DFT results

| Compound | Space group | Method | Remark | Result |
|---|---|---|---|---|
| Pt3CrO8 | No. 186 | r²SCAN | may be too low, without LO-TO splitting | frequency of the highest phonon mode 641 cm⁻¹ |
| K2ZnP2O7 | P42/mnm | r²SCAN | - | frequency of the highest phonon mode 1251 cm⁻¹; phonon band center 438 cm⁻¹; Debye temperature from the mean lattice vibrational frequency 840 K; largest phonon band gap 180 cm⁻¹; ZPE 81.4 meV atom⁻¹; cV(298 K) 0.657 kJ/(kg K) |
| CdBeTe2 | No. 26 | r²SCAN+rVV10 | - | frequency of the highest phonon mode 478 cm⁻¹; frequency of the highest longitudinal optical (LO) mode at the Γ point 478 cm⁻¹; phonon band center 182 cm⁻¹; Debye temperature from the mean lattice vibrational frequency 348 K; largest phonon band gap 187 cm⁻¹; ZPE 33.8 meV atom⁻¹ |
| MgHgSe2 | No. 160 | r²SCAN+rVV10 | - | frequency of the highest phonon mode 310 cm⁻¹; frequency of the highest longitudinal optical (LO) mode at the Γ point 310 cm⁻¹; phonon band center 146 cm⁻¹; Debye temperature from the mean lattice vibrational frequency 280 K; largest phonon band gap 82 cm⁻¹; ZPE 27.1 meV atom⁻¹ |